MoSi₂ [I4/mmm, No. 139], tin interstitial migration | optB86b-vdW on r²SCAN geometries (remark: not checked against measurements) | barrier to migration parallel to the (001) plane 2.54 eV
NV [P6̄m2, No. 187], vacancy-mediated titanium diffusion, on the V sublattice, in a pair with one V vacancy | optB86b-vdW on r²SCAN geometries (remark: not checked against measurements; activation energies built on it missed their lab check) | barrier to migration parallel to the (001) plane 2.60 eV | upper limit on the migration energy for diffusion in all three dimensions 2.77 eV | maximum saddle-point energy of the dopant-moving jumps, with the lowest dopant–vacancy pair as zero 2.09 eV